1. reaction of GeH4 with Si2H6 to form GeH3SiH3 and SiH4 in the gas phase: ωB97X-D3(BJ) 298 K reaction entropy at 1 bar 5.3 J/(mol K), ZPE contribution to the enthalpy of reaction 0.6 kJ mol⁻¹
2. Y on the Hf sublattice paired with a missing O atom at the 180° ferroelectric domain wall on (100) in polar orthorhombic (Pca2₁) HfO2, X2^- mode keeps its sign across the DW, polar layers unshifted, q = +1, pair at (0, 0, 0) and (0.25, -0.25, 0.25) in the nonpolar reference cell, O_3c site, 1 pair/51 Å² of DW: HSE06 on r²SCAN+rVV10 geometries (remark: not checked against measurements; the defect changes its form as the wall passes; uncorrected for its images' field, which can attract the wall) absolute energy difference between the two domains 0.124 eV
3. CH3CO* → CH3* + CO* on Ni(111): RPBE//rev-vdW-DF2 (remark: not checked against measurements) reaction energy for separately adsorbed reactants and products -0.62 eV
4. amorphous HfO2 between TiN(001) electrodes with 5.2 more O per nm², N atom (bonded to 6 Ti at 2.08 to 2.32 Å; 2.1 Å into the electrode from the electrode's outer plane) in a stack: PBEsol ΔSCF on r²SCAN geometries (remark: atoms' shifts narrowly missed their lab check; one small model of the interface; the stack has a lower, rebuilt form) N 1s CEBE (zero at EF, scale calibrated to one measured line) 397.19 eV, N 1s CLS vs. mean BE inside the electrode -0.31 eV, initial-state N 1s CLS (vs. electrode interior average) -0.24 eV, final-state contribution to the N 1s core-level shift relative to the mean line inside the electrode -0.07 eV
5. gaseous RuCpEt⁺, doublet, cation of: (cyclopentadienyl)(ethyl)ruthenium: ωB97X-D3(BJ) Hirshfeld charge on Ru 0.53 e, cyclopentadienyl Hirshfeld charge q(Cp) 0.32 e, net Hirshfeld charge on the Et ligand 0.15 e, net Hirshfeld spin population at the Ru site 0.79, sum of Hirshfeld atomic spin populations over the Cp ligand 0.11, Hirshfeld spin on the Et ligand 0.10
6. gaseous TaF(NH2), name: amidofluorotantalum: B2GP-PLYP-D3(BJ)//ωB97X-D3(BJ) (remark: a ground state's spin is unsure; spin-contaminated) electronic energy difference E(quartet) − E(doublet) 0.06 eV
7. nonpolar o-phase (Pbcn) ZrO2 (110) film with 2 layers of metal ions and vacuum on both sides, clean slab with symmetry constraints, indexed to a 5.0 × 5.6 × 5.2 Å bulk cell: HSE06 on r²SCAN+rVV10 geometries (remark: not checked against measurements; the Pbcn crystal isn't quite a minimum; keeps its phase only while its symmetry is held) surface energy (mean of both faces) 1.31 J m-2, ΔE vs. bulk monoclinic (P21/c) 911.0 meV per cation, absolute vacuum-level difference between the two surfaces 0.00 eV
8. anatase (TiO2), strontium replacing titanium (Sr_{Ti}): DD-RSH-CAM (remark: a further charge may be stable) most positive stable charge state 0.00 e, q_min (lowest stable charge state) -2 e
9. OH-terminated amorphous Ta2O5 (4.7 groups/nm²) with Mo(CO)5* from Mo(CO)6 adsorption (CO given off as the byproduct), H2 adsorbed, 1.27 nm² of surface per supercell: optB88-vdW//r²SCAN+rVV10 (remark: not checked against measurements; one patch of a glass that a learned potential made; the slab has a lower form) non-dissociative adsorption energy (negative if bound) -0.16 eV
10. beta-Si3N4, aluminum replacing silicon paired with an interstitial oxygen atom (Al_{Si}–O_{i}), lowest-energy configuration for each charge state: DFT-HSE06 (remark: the supercell may bias an open shell's anisotropy; not checked against measurements) lowest principal value of the elastic dipole tensor for q = +1, EF = E_VBM (positive = expansive) 8.2 eV, P2 (principal elastic dipole components ordered P1 ≤ P2 ≤ P3, positive = expansive), q = +1, EF = E_VBM 13.5 eV, maximum eigenvalue of the elastic dipole tensor Pij for q = +1 and EF = E_VBM (positive = expansive) 13.9 eV
11. interstitial oxygen in low-density amorphous InGaZnO4 (5.24 g/cm³), site with a peroxide configuration at q = 0, one O bonded to two In (2.14, 2.15 Å), the other to Zn (2.04 Å) and In (2.28 Å): HISS (remark: a learned potential made the glass; not checked against measurements, and a related check on crystals missed; a single hole may be bound too weakly; one site in one model) trap depth Ec − Et (0/-1) 1.05 eV, trap level Et − Ev (0/-1) 2.30 eV
12. gaseous Ru(MeCp)⁻, triplet, anion of: (methylcyclopentadienyl)ruthenium: PBE0-D3(BJ)//ωB97X-D3(BJ) (remark: a ground state's spin is unsure) change in electronic energy from triplet to quintet 0.03 eV
13. AlN(0001) with every outermost Al singly capped (NH2:NH3 = 3:1), after adsorptive uptake of 4.0 HF nm⁻², removal of one surface atom as NH3(g), periodic surface cell, 1.00 nm² in area: HSE06//r²SCAN+rVV10 (remark: not checked against measurements; an upper bound; the polar slab has an unscreened field) ΔE_rem (minimum over sites found, any ligands supplied by the surface) 0.25 eV
14. PtSi (Pnma), free-standing wire, 0.76 nm across and running along [001],, modeled as a periodic Pt9Si9 cell of 18 atoms: PBEsol on rescaled r²SCAN geometries (remark: partly reconstructed from the ideal cut) broadened density of states at the Fermi level (EF in the band gap) 0.125 states/(eV atom)
15. the reaction Si3H8* → SiH3SiH2SiH2* + H* on Si-terminated tetragonal MoSi2(112) precovered with 16.9 Si per nm², 1.24 nm² cell: rev-vdW-DF2 (remark: not checked against measurements; the surface itself rearranges; the layer rearranges into a lower form than its reference; the layer has a lower arrangement that the search missed) reaction energy for separately adsorbed reactants and products -1.29 eV
16. one Re atom on free-standing monolayer h-BN with a single B vacancy whose 3 rim atoms are replaced by O: rev-vdW-DF2 on r²SCAN+rVV10 geometries (remark: the same calculation in r2SCAN+rVV10 missed its lab check) energy at the most stable site relative to an adatom on the pristine sheet -0.39 eV